Within r2SCAN on HSE06 geometries, a Co substitutional on In in bixbyite indium oxide in Ia-3 (charge 0, spin 2, on the In site with 6 O at a mean 2.18 Å, about S6 symmetry, nucleus: In with 6 O at 2.17 to 2.19 Å, 5.07 Å from the atom with the most spin, mean of 6 alike) is found to have an e²Qq/h of ¹¹⁵In of 144 MHz and a Voronoi spin population of the atom of 0.000 electrons. Within PBEsol on HSE06 geometries, Zn on In's site in InGaZnO4 in P2/m (Ga and Zn ordered in rows, charge +1, spin 1, on the In site with 6 O at a mean 2.19 Å, about Cs symmetry, nucleus: In with 6 O at 2.14 to 2.22 Å, 2.19 Å from the atom with the most spin, mean of 2 alike) is found to have an e²Qq/h of ¹¹⁵In of 186 MHz and a Voronoi spin population of the atom of -0.003 electrons.